At the BSE on r2SCAN level, Ga2MgN4Sn (I-42m, No. 121) shows a linear dichroism of the N K edge of 0.50 Mb and a depth of the N K edge's first peak under the conduction band by the Bethe-Salpeter equation of -2.7 eV.
According to DFT-r2SCAN, the (131) surface plane of In2Mg3Se6 (C2/m, No. 12) has a surface energy of 0.32 J/m².
At the DFT-r2SCAN level, the (10-1) surface plane of NSc6Zr2 (C2/c, No. 15) shows a surface energy of 1.34 J/m².
According to DFT-r2SCAN, BaFeO4 (I41/a, No. 88) has a density of 4.61 g/cm³, an energy above competing phases of 29 meV/atom and a cohesive energy of 4.87 eV/atom.
According to Boltzmann equation in r2SCAN+U, Mg2O3V (C2/m, No. 12) (temperature: 300) (remark: without scattering by spins) has a mean lattice thermal conductivity at 300 K by the Boltzmann equation in r2SCAN+U of 24.68 W/(m K), a lattice thermal conductivity in its worst direction at 300 K by the Boltzmann equation in r2SCAN+U of 21.84 W/(m K) and a ratio of the best direction's lattice thermal conductivity to the worst's at 300 K by the Boltzmann equation in r2SCAN+U of 1.25.
According to DFT-r2SCAN, the (112) surface plane of Ca2NiPd2 (Immm, No. 71) (spin polarization neglected) has a work function of 3.41 eV.
According to r2SCAN+U, Li3Ni4SbO8 (C2/m) has a density of 5.60 g/cm³ and an energy above competing phases of 38 meV/atom.
According to r2SCAN+rVV10, CsGdSe4 (P4/nbm) has a formation energy of -1.37 eV per atom.
According to DFT-r2SCAN, RhZn (Pm-3m) has a calculated band gap of 0.00 eV.
At the DFT-r2SCAN level, Co2Sn7Th3 (Cmmm, No. 65) shows a shear modulus of 46 GPa and a Young's modulus of 119 GPa.
At the Boltzmann equation in r2SCAN level, ordered CuIn0.5Ga0.5Se2 (I-4, No. 82) shows a share of the lattice thermal conductivity that is tunnelling between modes at 300 K by the Boltzmann equation in r2SCAN of 2.00 %, a ratio of the lattice thermal conductivity in r2SCAN at 300 K in the best direction to that in the worst of 1.02, a lattice thermal conductivity in r2SCAN at 300 K in the worst direction of 6.41 W/(m K), a mean width of the phonons, as a share of their frequency, in r2SCAN at 300 K of 2.4 % and a mean lattice thermal conductivity at 300 K by the Boltzmann equation in r2SCAN of 6.47 W/(m K).
According to r2SCANh, Cs2O11Ti5 (C2/m, No. 12) has a static dielectric constant of 16.0.
At the r2SCAN+rVV10 level, the (13-1) surface plane of Br2CuRb (C2/c, No. 15) shows a surface energy of 0.26 J/m².
At the DFT-r2SCAN level, Cs12Rb3Au4 (Im-3m) shows a net magnetic moment of 0.00 μB per atom.
At the r2SCAN's bands with HSE06's correction to the gap (with spin-orbit coupling) level, La2Se4Sr (I-42d, No. 122) (temperature: 600, carriers: electrons, doping: 19) shows a calculated band gap with spin-orbit coupling of 2.50 eV.
At the DFT-r2SCAN level, O4Rb4Ti (P-1, No. 2) shows a density of 3.91 g/cm³, an energy above competing phases of -46 meV/atom and a cohesive energy of 4.33 eV/atom.
At the phonons at Γ and the response to a field (r2SCAN) level, ordered Ta0.5Nb0.5O2 (C2/m, No. 12) shows a static permittivity, as AMSET was given it of 15.3 and a polar phonon's effective energy of 68 meV.
At the DFT-r2SCAN level, MoCr2B4 (Immm) shows a largest atomic moment of 1.70 μB, a magnetisation of 0.00 T, a size of the spin polarisation at Fermi level of 0.00 % and a lead of parallel spins over the best other order of -72 meV per magnetic atom.
According to r2SCAN+U, LuO3Ti perovskite has a free path beyond which half of the heat is carried at 300 K by the Boltzmann equation in r2SCAN+U of 32.6 nm and a share of the heat-carrying phonons' scattering that is by four-phonon collisions at 300 K by the Boltzmann equation in r2SCAN+U of 8.8 %.
According to DFT-HSE06, La6Ge3N2 (I4/mmm) has a formation energy of -1.07 eV per atom.
At the DFT-r2SCAN level, the (01-12) surface plane of Al2Fe3V (P-3m1, No. 164) shows a surface energy of 2.15 J/m².
At the DFT-HSE06 level, Ba5Bi3O (I4/mcm) shows a calculated band gap of 0.44 eV.
At the strained cells' stresses (r2SCAN+rVV10) level, IP5Sr8 (I-4, No. 82) shows a longitudinal modulus, as AMSET was given it of 74 GPa.
According to DFT-r2SCAN, ErInPd (P-62m, No. 189) has a density of 10.16 g/cm³, an energy above competing phases of -33 meV/atom and a states at Fermi level of 0.71 per eV per atom.